DFT results

We ran PBE0-D3(BJ) on r²SCAN+rVV10 geometries on the reaction Al-O + H2S → Al-SH + H-O of one molecule with one Al-O bond in a-LaAlO3 (at one 1.73 Å bond chosen for a low-energy saddle point, where the Al under attack has 4 O neighbours and the leaving O has 2 Al and 1 La, its other bonds lying at 114° and 138° to this one) (remark: the same calculation in r2SCAN+rVV10 missed its lab check on reaction energies; a learned potential made the glass; other bonds change too; the search is unsure in glasses with a metal; the attacked bond doesn't fully break; includes a lasting rearrangement of the glass) and found that its ΔEr with respect to the isolated gas molecule and the empty glass host (exothermic if < 0) is -0.04 eV.

When *HCOOH → *CHOH + *O on CH3*-precovered Ru(0001), 5.9 CH3* nm⁻² (surface cell area 1.02 nm²) is calculated with optB88-vdW//rev-vdW-DF2 (remark: not checked against measurements; an adsorbed state may be short-lived), the reaction energy with each species adsorbed separately is -0.14 eV.